DFT results

Crystal; Case; Theory; Remark; Forward barrier from the adsorbed state [eV]; Overall Ea (max. rise from any state to a later one, incl. desorption) [eV]
amorphous SiO2 with a surface concentration of 1.4 free –OH sites/nm²; etch step (*O)3Si(OH) + HCl(g) → (*O)3SiCl + H2O(g) (HCl replacing OH), at the Si atom initially coordinated to four O atoms at 1.62, 1.64, 1.64 and 1.66 Å, breaking the 1.62 Å bond, 1.45 nm² supercell; rev-vdW-DF2//r2SCAN+rVV10; "r2SCAN+rVV10 missed its lab check on barriers; one patch of a glass that a learned potential made; one site of one small amorphous model; other bonds change too; the surface is metastable, as it has a lower form"; 1.22; 1.22